Relaxed structures from a DFT study of interstitial C near the interface of amorphous HfO2 on amorphous InGaZn4O7

They can include metastable forms and reference structures, such as a clean host or a free molecule. Learned potentials proposed many of the starting structures, and made any amorphous part.

A periodic cell (CGa22Hf80In22O314Zn88, charge +4), relaxed in HSE06:
527
Lattice="11 11 0 -11 11 0 0 0 26.5684" pbc="T T T"
O -6.599 8.564 0.098
O 4.368 8.61 0.15
O -0.063 7.104 0.544
O -0.079 18.141 0.506
O 2.928 17.447 0.612
O 2.914 6.489 0.651
O -1.267 20.52 0.761
In 1.591 2.478 0.946
O 6.767 8.955 0.9
O -1.281 9.487 0.867
In 1.473 13.485 0.928
O -4.26 8.968 0.953
Zn 0.254 21.738 0.965
Zn -3.663 7.114 1.132
Zn 0.177 10.767 1.069
Zn -3.65 18.087 1.1
O -4.834 5.551 1.298
O -4.829 16.545 1.327
O 1.293 4.454 1.444
Zn -8.121 8.371 1.432
Zn 2.865 8.364 1.505
O 1.874 9.961 1.511
O -5.869 10.969 1.521
O 5.166 10.972 1.501
Zn -5.099 12.776 1.467
Zn 5.913 12.778 1.452
O 1.243 15.457 1.496
O -9.149 9.93 1.65
In -3.012 10.479 1.607
In 8.008 10.472 1.556
O -0.075 1.569 1.935
Zn 4.428 6.023 1.984
O -0.129 12.551 2.039
Zn 4.415 17.019 1.967
Zn -0.828 7.906 2.207
Zn 3.333 11.054 2.199
O 7.876 12.421 2.192
Zn -0.812 18.926 2.161
Zn -7.674 11.017 2.265
O -3.179 12.406 2.31
Zn 5.55 9.135 2.52
O 2.644 12.852 2.52
Zn -5.459 9.131 2.576
O -8.33 12.834 2.564
O -5.615 14.238 2.584
O 5.396 14.239 2.559
Ga -1.65 2.35 2.71
O -2.09 4.105 2.668
Zn -4.073 4.363 2.696
O -2.099 15.098 2.682
Zn -4.079 15.353 2.71
O -2.566 7.224 2.786
Ga -1.694 13.339 2.788
O -2.55 18.237 2.754
O -6.779 7.791 2.862
O 4.242 7.796 2.884
Zn 1.477 5.159 3.207
Zn 1.479 16.156 3.243
O 3.456 5.413 3.608
O 0.123 6.495 3.646
O -3.936 9.937 3.598
O 7.075 9.956 3.552
O 3.464 16.408 3.606
O 0.121 17.499 3.642
Zn 0.996 1.825 3.759
Zn 0.994 12.838 3.766
In -7.233 14.227 3.795
In 3.763 14.211 3.76
O -0.727 9.15 3.927
O -0.737 20.156 3.886
O 4.014 10.549 4.026
In -1.946 5.683 4.128
O -6.969 10.528 4.071
In -1.939 16.688 4.11
O -1 1.856 4.444
O 1.735 3.532 4.431
Zn 8.23 8.652 4.409
Zn -5.183 11.222 4.432
Zn 5.805 11.208 4.415
Zn -2.762 8.669 4.481
O -1.021 12.859 4.514
O 1.751 14.522 4.454
O -3.894 4.857 4.613
Ga 3.62 7.025 4.628
O 2.198 8.337 4.588
O -3.887 15.86 4.622
Ga 3.623 18.03 4.61
O 2.195 19.329 4.606
Zn -0.832 10.921 4.747
Zn 10.153 10.916 4.718
Ga 0.414 7.927 4.782
Ga 0.403 18.941 4.761
O 5.05 13.066 5.038
O -9.717 11.274 5.126
O 1.295 11.286 5.115
O -5.949 13.064 5.052
Ga -8.255 10 5.204
Ga 2.753 10.01 5.184
Zn -4.589 14.347 5.513
Zn 6.405 14.349 5.515
O -2.702 18.174 5.65
O -2.705 7.159 5.684
O -5.928 7.379 5.683
O 5.072 7.376 5.694
O -0.934 15.943 5.848
Zn 1.063 4.668 5.924
O -0.935 4.938 5.856
Zn 1.064 15.665 5.938
Zn -1.407 3.036 6.082
Zn -4.464 6.128 6.078
O -2.084 10.38 6.119
O 8.929 10.407 6.119
Zn -1.412 14.05 6.113
Zn -4.459 17.129 6.074
O 2.408 6.074 6.257
O 2.403 17.07 6.27
O -4.966 10.835 6.41
O 6.04 10.842 6.39
O 0.097 7.896 6.583
O 0.08 18.919 6.565
Ga 1.19 1.312 6.687
Zn 5.388 8.973 6.739
Ga 1.207 12.326 6.675
O -3.204 13.398 6.748
O 7.806 13.399 6.734
Zn -5.615 8.961 6.756
Zn -6.314 12.293 6.781
Zn 4.699 12.301 6.777
O 0.474 2.965 6.928
O -7.686 9.46 6.905
O 3.315 9.482 6.893
O 0.48 13.969 6.937
O -5.621 15.496 6.89
O 5.396 15.506 6.902
Ga -3.285 11.488 6.955
Ga 7.717 11.491 6.963
In -1.519 6.532 7.34
In -1.519 17.546 7.303
Zn -0.792 9.532 7.376
O -8.134 12.09 7.409
O 2.88 12.11 7.415
Zn -0.796 20.547 7.38
Zn 3.723 5.274 7.489
Zn 3.729 16.277 7.484
Zn 1.999 18.639 7.547
Zn 2.005 7.636 7.559
O 0.142 11.256 7.727
O 0.106 0.286 7.761
O -3.331 5.493 8.025
O -3.344 16.505 7.97
O 6.368 8.329 8.344
O -4.625 8.314 8.364
In -4.407 14.645 8.428
In 6.613 14.643 8.443
Ga -8.325 10.428 8.476
Ga 2.677 10.438 8.478
O -5.746 13.011 8.508
O 5.269 13.014 8.511
Zn 0.658 3.859 8.735
Zn 0.646 14.865 8.74
O -0.303 16.565 8.72
O -0.305 5.544 8.763
O -1.587 8.362 8.76
O -3.272 11.238 8.762
O 7.722 11.244 8.772
O -1.593 19.386 8.78
O 1.46 20.066 8.834
O 2.627 4.123 8.873
O 3.508 6.865 8.854
O 1.487 9.056 8.856
O 2.624 15.125 8.889
O 3.506 17.874 8.855
Zn -7.663 13.338 9.216
Zn 3.341 13.335 9.208
Zn -6.341 8.328 9.44
Zn 4.639 8.345 9.414
Ga 0.26 0.912 9.493
Ga 0.258 11.885 9.461
In -4.225 6.435 9.634
O -6.78 10.225 9.581
O 4.213 10.238 9.601
Zn -5.222 11.505 9.581
Zn 5.772 11.518 9.615
In -4.259 17.452 9.564
In -3.272 9.315 9.806
In 7.723 9.334 9.817
O -8.932 11.749 9.838
O 2.061 11.75 9.84
O -0.319 13.553 9.807
O -0.261 2.587 9.885
O -5.63 15.892 10.039
O 5.379 15.878 10.052
In -0.05 8.904 10.294
In -0.052 19.949 10.299
In 3.309 5.474 10.443
O -0.864 10.832 10.407
Zn -2.741 12.339 10.44
O -3.641 14.1 10.4
O 7.387 14.087 10.429
In 3.333 16.485 10.428
Ga -0.734 16.93 10.439
Ga -0.708 5.877 10.496
O 10.142 10.887 10.479
Zn 8.282 12.322 10.496
O 6.068 7.979 10.82
O -2.557 6.087 10.924
O -4.945 7.962 10.857
O -2.582 17.127 10.857
O 0.493 7.108 11.123
O -4.088 10.952 11.089
O 6.915 10.964 11.114
O -6.928 13.064 11.05
O 4.074 13.081 11.052
O 0.494 18.125 11.096
Zn -5.448 14.33 11.361
Zn 5.583 14.321 11.37
O -2.077 8.825 11.51
In -7.616 10.975 11.482
In 3.337 10.961 11.525
O -2.054 19.879 11.54
Zn -2.58 15.26 11.587
Zn -2.575 4.231 11.666
O -0.591 15.542 11.668
Zn -0.248 2.611 11.845
O -0.575 4.539 11.782
Zn -0.272 13.605 11.762
O -9.37 9.771 11.858
O 2.335 4.528 12.038
O 1.613 9.785 11.951
O 2.294 15.589 12.03
O 3.682 6.892 12.083
O 3.722 17.872 12.105
Zn 2.062 18.917 12.148
Zn 2.012 7.92 12.222
Zn -1.603 10.587 12.237
Zn 9.384 10.597 12.341
O -1.943 12.572 12.314
O 9.077 12.567 12.4
Zn -8.284 13.642 12.441
Zn 2.707 13.65 12.361
Ga 5.145 7.95 12.47
Zn -2.73 18.369 12.512
Zn -2.663 7.344 12.594
Ga -5.816 7.941 12.55
O -6.293 9.731 12.592
O 4.728 9.729 12.593
Zn -4.627 10.79 12.933
O 1.002 12.805 12.939
Zn 6.373 10.804 12.97
Zn 0.59 16.414 12.998
O 0.977 1.787 13.09
Zn 0.325 5.525 13.229
O -5.907 14.995 13.184
O 5.161 15.003 13.188
O 6.49 7.08 13.398
O -7.326 11.954 13.439
O -4.452 7.054 13.454
Zn -9.918 10.831 13.493
O 3.735 11.923 13.457
O -2.852 15.1 13.512
Zn 3.499 16.094 13.546
O -2.823 4.09 13.586
Zn 3.402 5.138 13.573
Zn 1.013 10.817 13.668
O 1.346 7.12 13.85
O -4.495 12.622 13.775
O 6.538 12.617 13.83
O 1.37 18.1 13.778
O -0.846 9.943 13.892
Ga -2.762 13.27 13.873
Zn -4.541 16.115 13.886
O -1.497 17.649 13.858
Zn -4.483 5.112 13.957
O -1.458 6.588 14.003
Ga 8.267 13.269 13.974
O -0.739 20.992 14.034
O -3.897 9.607 14.316
O 7.266 9.641 14.304
Zn -0.288 19.071 14.266
Zn -0.304 8.113 14.441
O 2.91 14.188 14.368
O 2.872 3.186 14.522
O -0.09 15.25 14.542
Zn -6.96 10.265 14.555
Zn 3.995 10.255 14.58
Hf -6.236 13.266 14.649
Hf 4.776 13.266 14.642
O -0.141 4.235 14.729
O -6.517 8.215 14.721
O -8.874 9.669 14.725
O 4.477 8.271 14.817
O 2.119 9.691 14.905
Hf 1.085 13.661 14.939
Hf 1.05 2.655 15.089
O -1.687 12.562 15.203
O 9.376 12.549 15.3
Hf -1.741 16.193 15.255
O 3.113 5.778 15.391
Hf -2.286 10.335 15.369
O 3.077 16.711 15.364
Hf 2.628 18.645 15.36
Hf -1.798 5.163 15.497
Hf 2.537 7.734 15.496
Hf 6.481 7.897 15.467
Hf 8.773 10.289 15.493
O 0.96 11.829 15.548
O -3.732 16.944 15.511
Hf -4.511 7.907 15.564
O -3.791 5.947 15.652
O -9.888 11.855 15.869
O -6.326 11.718 16.022
O 4.683 11.755 16.034
O -5.923 14.77 16.044
O -2.583 8.403 16.147
O 4.997 14.788 16.074
O 0.575 19.081 16.147
O -2.512 19.349 16.144
O -3.11 3.679 16.15
O -2.9 14.744 16.152
O 0.618 7.936 16.253
O -3.576 11.54 16.417
O 7.469 11.476 16.457
O -0.793 10.015 16.631
Hf -9.777 10.058 16.572
O 1.717 14.314 16.771
O 1.673 3.436 16.895
O 5.425 6.693 16.93
Hf 1.265 10.357 16.899
Hf 3.352 4.633 17.034
O -5.708 6.692 17.035
O -8.082 8.847 17.03
O 5.895 9.192 16.981
O -1.143 16.971 17.043
O -5.187 9.175 17.094
Hf 3.264 15.594 17.058
O -0.788 21 17.082
O -1.368 6.099 17.225
O 2.876 8.904 17.24
Hf -2.324 13.049 17.226
Hf -4.416 15.869 17.224
Hf -4.568 4.84 17.33
Hf 8.613 13.082 17.283
Hf -0.985 18.889 17.534
Hf -0.901 8.063 17.556
Hf -5.2 11.134 17.596
Hf 5.778 11.146 17.582
O -1.013 3.601 17.663
O -0.814 14.492 17.942
O 2.979 6.334 18.133
Hf 4.493 8.041 18.12
O 1.881 11.825 18.082
O 2.816 17.304 18.116
Hf -6.63 8.033 18.233
O -0.868 12.095 18.307
O -6.052 15.48 18.401
O -0.849 1.269 18.462
O -3.489 14.282 18.47
O 7.439 14.332 18.538
O 4.778 15.38 18.473
Hf 0.828 13.394 18.567
O -3.336 17.037 18.579
Hf 0.605 2.951 18.699
O 0.219 9.635 18.701
O -9.614 10.104 18.736
O -8.915 12.21 18.717
O -3.532 6.016 18.809
O -3.415 11.577 18.811
O 7.521 11.695 18.821
O -2.331 8.752 18.923
O 8.749 8.761 18.916
O 4.783 9.97 18.959
O -6.476 10.122 18.983
O 2.271 14.897 19.136
Hf -1.778 15.832 19.124
O 2.493 3.93 19.163
Hf -1.892 4.874 19.167
O 5.11 12.622 19.198
O -5.747 12.678 19.203
O 0.419 18.591 19.238
O 0.487 7.27 19.275
C -9.091 11.126 19.27
Hf -1.614 10.629 19.535
Hf 9.234 10.735 19.503
O 0.14 4.741 19.595
O 5.579 7.452 19.781
O -5.388 7.64 19.836
Hf 1.855 5.876 19.865
Hf 1.836 16.85 19.897
Hf -6.655 14.529 20.009
Hf 4.116 14.336 20.057
Hf 7.594 7.708 20.212
Hf -3.358 7.676 20.26
Hf -3.755 13.093 20.277
O -0.055 16.131 20.269
Hf 1.091 8.897 20.366
Hf 7.128 13.112 20.387
O 2.915 18.754 20.379
O 2.405 10.463 20.527
O -8.746 10.889 20.523
Hf 4.353 11.065 20.529
O -2.263 3.574 20.645
O 2.783 7.703 20.597
Hf -6.496 11.227 20.616
O 0.511 13.125 20.629
O -2.242 14.601 20.61
O 0.349 2.363 20.709
Hf 1.124 19.86 20.676
O -1.951 6.353 20.845
O -2.192 17.34 20.828
O -0.299 21.254 20.842
O -2.119 12.038 20.886
O 8.826 12.034 20.962
O 3.617 5.211 21.12
O -0.13 10.445 21.074
O 5.815 14.547 21.113
O -4.965 14.587 21.093
O 3.449 16.095 21.08
O 8.187 9.535 21.237
O 3.313 12.775 21.162
O -7.415 13 21.166
O -2.633 9.521 21.311
O 6.145 11.55 21.394
O -4.722 11.588 21.39
Hf 4.655 7.402 21.617
Hf -6.355 7.562 21.664
Hf 1.586 11.804 21.819
O 4.686 9.488 21.85
O -6.307 9.63 21.89
Hf -9.255 12.634 21.886
Hf -1.155 13.47 21.878
O -0.047 8.074 22.042
Hf -1.371 2.475 22.135
O 6.649 7.947 22.12
O -0.233 18.963 22.066
O 1.279 5.937 22.204
O -4.32 8.055 22.168
Hf -0.836 16.873 22.236
O 1.337 17.053 22.175
O -5.337 5.964 22.539
Hf -0.965 6.156 22.624
O 5.631 5.879 22.702
O -9.216 9.406 22.662
Hf 9.746 9.824 22.721
Hf 6.543 10.02 22.679
Hf -4.362 10.089 22.723
O -3.175 13.491 22.745
O 7.593 13.535 22.658
Hf -1.103 9.858 22.818
O 0.08 1.103 23.008
O -0.705 4.18 23.009
O 1.67 9.75 22.958
Hf -4.462 15.11 23.017
Hf 6.389 15.185 23.006
O 1.801 3.284 23.066
Hf 3.038 4.876 23.08
O -0.117 12.079 23.054
O 1.746 14.354 23.069
O -0.681 15.022 23.078
Hf 2.922 15.831 23.059
O 3.488 7.143 23.305
O 3.485 18.197 23.302
Hf 1.522 7.739 23.398
O -2.798 16.511 23.372
O -2.855 5.506 23.451
O 8.254 10.976 23.497
O -2.697 10.84 23.644
O -8.317 11.894 23.557
O -6.421 14.533 23.63
Hf 1.361 18.626 23.561
O -2.056 8.067 23.666
O 4.536 14.594 23.672
O 2.37 12.047 23.773
O -2.339 19.412 23.804
Hf -3.957 7.143 24.11
Hf 7.028 7.087 24.085
O 5.701 11.637 24.184
O -5.239 11.661 24.213
O 0.006 6.743 24.514
O 5.94 8.894 24.462
O -4.906 8.961 24.491
O -0.232 17.672 24.457
O -0.082 20.469 24.451
O -1.526 2.206 24.564
Hf 0.543 2.49 24.633
Hf 0.6 13.498 24.564
O -0.205 9.622 24.706
Hf -9.112 10.434 24.677
Hf -3.253 12.513 24.737
Hf 7.555 12.499 24.669
Zn -1.911 4.213 24.822
Hf -6.871 12.876 24.849
Zn -1.842 15.228 24.825
O 2.282 16.763 24.804
O 2.457 5.606 24.881
Hf 4.018 12.931 24.867
Hf 1.841 10.45 24.952
O -1.441 13.153 25.001
O -3.795 14.602 24.995
O 7.177 14.598 24.977
O -5.447 6.098 25.173
O 2.189 8.433 25.198
O 2.223 19.497 25.208
O 5.558 6.132 25.276
Hf 3.84 18.142 25.444
Hf 3.865 7.165 25.491
Hf -1.221 19.109 25.594
O 2.374 2.796 25.656
O -0.108 4.095 25.726
Hf -1.14 8.105 25.671
O -7.367 10.996 25.697
O 3.657 11.04 25.725
O 2.409 13.916 25.704
O -0.038 15.109 25.722
O -10.217 11.767 25.832
O -2.854 7.091 25.893
O -2.844 17.981 25.868
O 0.822 11.876 26.042
Hf -5.48 10.174 26.122
Hf 5.519 10.159 26.086
O 7.304 11.327 26.266
O -3.724 11.364 26.347
O 5.199 13.549 26.331
Zn -5.073 15.41 26.291
Zn 5.918 15.403 26.287
Hf 1.079 5.63 26.409
O -5.843 13.584 26.376
Hf 1.036 16.624 26.453
